Calculated properties

## orthorhombic SnGe2SiO8 (Cmm2), substitutional Ga impurity at the Ge site (site 1 of 2), 1 in every 4 substituted
DFT-PBE results
ΔE_sub: 0.84 eV

## orthorhombic NbHf2N3 (Immm), (001) surface plane, film thickness 14.2 Å
DFT-PBE results
E_vac − E_F: 3.08 eV

## K6Au2Si3Ge5 (Pm)
optB88-vdW results
calculated E_g: 0.64 eV

## rhombohedral PbSiGe2 (R3m), (11-20) surface plane, film thickness 6.3 Å
PBEsol+D3(BJ) results
density of states N(E) averaged over approximately E_F ± 0.2 eV: 0.548 states/eV per atom

## rhombohedral HfBaO2 (R3m), (11-20) surface plane, film thickness 5.5 Å
DFT (LDA) results
surface formation energy: 0.47 J/m^2

## ZrWN2O2 (Pc)
HSE06@PBE results
calculated E_g: 1.95 eV

## tetragonal NbTiZrN3 (I4mm), neutral Nb-on-Ti antisite, 30-atom supercell at -1% (001) epitaxial strain
DFT-PBE results
avg. 1NN radial relaxation around the defect (+ outward, − inward): 0.053 Å
maximum atomic displacement in the host lattice: 0.091 Å

## trigonal BiTeI (P3m1), 2D slab, N = 3 layers
PBE+D3(BJ) results
hole effective mass m_h* harmonically averaged over directions: 0.934 mₑ

## rhombohedral Mg2PBr (R3m), (11-20) surface plane, film thickness 16.9 Å
DFT (LDA) results
ionization energy: 5.21 eV

## rhombohedral HgNa4P2 (R-3m), substitutional Sn impurity at the P site, 1 in every 8 substituted
DFT (LDA) results
remark: doubtful: the moment doesn't fit the electron count, so bands are partly filled on this k-mesh
total spin magnetic moment of the cell: 0.753 μ_B
largest local magnetic moment (spin contribution): 0.394 μ_B

## ScAgSn (P-62m), Pb substituting for Ag, 11.1% Pb
DFT-PBEsol results
density of states N(E) averaged over approximately E_F ± 0.4 eV: 0.462 states/eV per atom

## trigonal GaIn3Cu4O8 (P-3m1), neutral Cu vacancy defect (site 2 of 2), relative to the pure elements, supercell of 48 atoms
PET-OMat-S (machine-learned potential) results
formation enthalpy: 0.96 eV

## HfSe2, 2D slab
CHGNet 0.3.0 (machine-learned potential) results
average in-plane Young's modulus of the sheet: 22.75 N/m

## orthorhombic AlGaInAs3 (Pmm2), substitutional Ge impurity at the Al site, 1 in every 4 substituted
DFT-PBE results
remark: doubtful: it includes the strain energy of another functional's geometry
ΔE_sub: 1.40 eV

## orthorhombic ZrHfO4 (Pmmn), (010) surface plane, film thickness 7.2 Å
DFT (LDA) results
CBM depth below vacuum: 2.84 eV

## hexagonal Ga2Sr (P6/mmm), substitutional K impurity at the Sr site, 1 in every 8 substituted
DFT-PBEsol results
a: 4.314 Å
cell length c: 4.770 Å
mean dopant-site bond length (CN = 12): 3.475 Å
change in average atomic volume: 1.111 %